DFT-PBEsol run on intermetallic Ir2InPb in P4/mmm finished: volume = 17.7 Å³/atom
MACE-MPA-0 (machine-learned potential) run on barium zinc oxide BaZn2O3 in Immm finished: volume = 13.9 Å³/atom
SG4 run on AgAlSiTe4 in I-4 finished: volume = 29.2 Å³/atom
DFT-r2SCAN run on HfTaCSb in P6_3mc, in the unit cell of HfZrCSb finished: mean distance to the nearest neighbour = 2.449 Å, mean distance from the Ta site to its 3 nearest neighbours = 2.266 Å
DFT-r2SCAN run on Cd5ZnSSe5 in R3, ε_biax = +1% in the (0001) plane finished: volume = 27.5 Å³/atom
DFT-r2SCAN run on lanthanum hafnium platinum germanide LaHfPt2Ge2 in P-3m1 finished: volume = 20.0 Å³/atom
DFT-r2SCAN run on yttrium nickel mercury germanide YNiHgGe2 in I-4m2 (remark: without LO-TO splitting) finished: highest zone-center phonon frequency = 272 cm-1
rev-vdW-DF2 run on gold nitride Au3N in Pm-3m finished: formation energy = 0.89 eV/atom